{"compound": "Si diffusion along the [1-100] symmetric tilt boundary with a (11-24) boundary plane in hcp Ru", "method": "PBEsol", "remark": "the same calculation in r2SCAN missed its lab check", "energy barrier for migration along [1-100] of the pair formed by Si on a Ru site and a Ru vacancy [eV]": 2.28, "energy barrier for migration along [22-4-3] of the pair formed by Si on a Ru site and a Ru vacancy [eV]": 1.49, "activation energy for migration of the Si interstitial or interstitialcy along [1-100] [eV]": 2.69, "activation energy for migration of the Si interstitial or interstitialcy along [22-4-3] [eV]": 2.25}